Calculated properties

reactant complex of the gas-phase oxidative addition WCp2 + SiH2Cl2 → W(SiH2Cl)Cp2Cl, in the S = 1 spin state
functional: ωB97M-V//ωB97X-D3(BJ)
remark: not checked against measurements; strong spin-orbit coupling is left out
ΔH(298 K) relative to separated reactants: -39.0 kJ mol⁻¹

reactant-side complex (gas-phase oxidative addition, MoI4 + CH3OH → MoH(CH3O)I4), in the S = 1 spin state
functional: PBE0-D3(BJ)//ωB97X-D3(BJ)
remark: not checked against measurements
ΔH(298 K) relative to separated reactants: -54.8 kJ mol⁻¹

product complex of the gas-phase ligand exchange MoO2(acac)2 + BCl3 → MoO2(acac)Cl + BCl2OC(CH3)(CHC(CH3)(O)), singlet; acac: acetylacetonate
functional: r2SCAN-D4//ωB97X-D3(BJ)
remark: not checked against measurements
ΔH(298 K) relative to separated reactants: -134.7 kJ mol⁻¹

product complex of the gas-phase ligand exchange IrF6 + Al(N(CH3)2)3 → Ir(N(CH3)2)F5 + Al(N(CH3)2)2F, quartet spin state
functional: r2SCAN-D4//ωB97X-D3(BJ)
remark: not checked against measurements; spin-contaminated; strong spin-orbit coupling is left out
ΔH(298 K) relative to separated reactants: -544.2 kJ mol⁻¹